We ran rSCAN on a sheet of CdI2 and found that its electron affinity (EA) is 3.83 eV.

When Cu3Ni in Pmmm, No. 47 (-3.6% (001) biaxial strain) is calculated with PBE, the lattice parameter a is 2.458 angstrom, the b lattice parameter is 3.448 angstrom, the lattice constant c is 5.313 angstrom, the density is 9.193 g/cc, the mean nearest-neighbour distance is 2.458 angstrom and the smallest first-neighbour distance of copper is 2.458 angstrom.

We ran PET-MAD-S 1.6 (machine-learned potential) on Na5KS6 in Amm2, No. 38 and found that its atomic volume is 23.7 Å^3/atom.

We ran PW91 on SnRuPb2O6 in I4/m, No. 87 and found that its density of states within about 0.2 eV of the Fermi energy is 0.450 states/eV per atom, its spin polarization ratio near the Fermi energy is -93.09 % and its maximum local spin moment is 1.317 μB.

When ZrHf3O8 in P-42m, No. 111 (uniaxially strained by -3% along [001]) is calculated with r2SCAN, the conduction-band effective mass is 0.86 m_0.

When MoCrO6 in P4/mmm, No. 123 is calculated with PBE (remark: doubtful), the maximum local spin moment is 0.199 μB.

When a sheet of GeSe is calculated with AM05 (remark: without LO-TO splitting), the highest-frequency Γ mode without LO–TO splitting is 239 1/cm.

When AlIn3Sc2N6 in Pm, No. 6 is calculated with PBEsol, the calculated minimum direct band gap is 1.772 eV.

We ran PBE on Al6CoRh3Ru2 in Pmmm, No. 47 (uniaxially strained by -2% along [001]) and found that its lattice parameter a is 3.018 angstrom, its b lattice parameter is 4.219 angstrom, its lattice constant c is 12.35 angstrom, its density is 7.727 g/cc, its mean nearest-neighbour distance is 2.535 angstrom and its smallest first-neighbour distance of rhodium is 2.494 angstrom.

We ran MACE-MPA-0 (machine-learned potential) on TiNbN2 in P4/mmm, No. 123 and found that its atomic volume is 10.3 Å^3/atom.

When WS3 in Pm-3m, No. 221 (-2.4% (111) biaxial strain) is calculated with GFN1-xTB (tight binding), the atomic volume is 24.9 Å^3/atom.

When BiOI in Pnma is calculated with r2SCAN+rVV10, the conduction-band effective mass is 0.47 m_0.